Calculations on wurtzite GaSb with PBE yield a cell length a of 4.377 angstrom, a cell parameter along the c axis of 7.215 angstrom, a D_calc of 5.313 g cm⁻³ and an average nearest-neighbor distance of 2.686 angstrom. In the lab, GaSb (F-43m) shows a density of 5.6137 g/cm³ (single crystal, 298 K).
Calculations on GdY2Ge4 (gadolinium yttrium germanide) (No. 63) with PBE+U yield a cell length a of 4.095 angstrom, a unit-cell parameter b of 10.77 angstrom and a cell parameter along the c axis of 14.35 angstrom.
With PBE, we obtain for monoclinic BaBiO3 (No. 12) (+1% biaxial strain in the (100) plane) a cell length a of 10.74 angstrom, a unit-cell parameter b of 6.276 angstrom, a cell parameter along the c axis of 6.326 angstrom, a D_calc of 7.570 g cm⁻³, an average nearest-neighbor distance of 2.294 angstrom and a distance from oxygen to the closest atom in its first coordination shell of 2.155 angstrom. Experimentally, BaBiO3 (perovskite, C2/m) has a = 4.354 Å (pseudo-cubic cell parameter of monoclinic crystal, powder x-ray diffraction, on the paper's own axes). Experimentally, unstrained BaBiO3 (orthorhombic) has a density of 7.88 g/cm³.
With PBE, we obtain for Ti4C3N (No. 166) (-3% biaxial strain in the (0001) plane) a cell length a of 2.960 angstrom, a cell parameter along the c axis of 30.34 angstrom, a D_calc of 5.227 g cm⁻³, an average nearest-neighbor distance of 2.111 angstrom, a distance from carbon to the closest atom in its first coordination shell of 2.097 angstrom and a longest C bond length in the first coordination shell of 2.148 angstrom.
With PBEsol, we obtain for ZnSnPAs (No. 156) a cell length a of 4.033 angstrom, a cell parameter along the c axis of 6.707 angstrom, a D_calc of 5.098 g cm⁻³ and an average nearest-neighbor distance of 2.450 angstrom.
With PBE, we obtain for Ca5MnAl4Ge5 (calcium manganese aluminum germanide) (No. 156) a cell length a of 4.266 angstrom and a cell parameter along the c axis of 21.78 angstrom.
With PBE+U, we obtain for CrMnV2O8 (chromium manganese vanadium oxide) (No. 12) a cell length a of 9.953 angstrom, a unit-cell parameter b of 8.902 angstrom, a cell parameter along the c axis of 7.101 angstrom and a ∠(a, c) of the conventional cell of 107.6 degrees.
Calculations on Pt2PdNiSi4 (Pm) (at 4 GPa) with PBE yield a cell length a of 5.491 angstrom, a unit-cell parameter b of 3.494 angstrom, a cell parameter along the c axis of 5.924 angstrom, a D_calc of 9.754 g cm⁻³, an average nearest-neighbor distance of 2.382 angstrom and a distance from platinum to the closest atom in its first coordination shell of 2.366 angstrom.
Calculations on Li10CoSn3O12 (C2) with PBE+U yield a cell length a of 10.36 angstrom, a unit-cell parameter b of 9.348 angstrom, a cell parameter along the c axis of 5.388 angstrom and a ∠(a, c) of the conventional cell of 100.3 degrees.
Calculations on Sn2WSiO8 (No. 160) (at 1 GPa) with r2SCAN yield a cell length a of 5.793 angstrom, a cell parameter along the c axis of 32.36 angstrom, a D_calc of 3.058 g cm⁻³, an average nearest-neighbor distance of 1.751 angstrom, a distance from silicon to the closest atom in its first coordination shell of 1.589 angstrom and a longest Si bond length in the first coordination shell of 1.627 angstrom.
Calculations on Sr2ZrSnO6 (strontium zirconium tin oxide) (No. 12) with PBE yield a cell length a of 10.06 angstrom, a unit-cell parameter b of 5.831 angstrom, a cell parameter along the c axis of 5.848 angstrom, a D_calc of 5.713 g cm⁻³, an average nearest-neighbor distance of 2.178 angstrom and a ∠(a, c) of the conventional cell of 125.4 degrees.
Calculations on NbMnSi (niobium manganese silicide) (No. 189) with PBEsol yield a cell length a of 6.363 angstrom, a cell parameter along the c axis of 3.436 angstrom, a D_calc of 7.274 g cm⁻³ and an average nearest-neighbor distance of 2.436 angstrom. Experimentally, it has a = 6.416, c = 3.553 Å (Fe2P type, 293 K).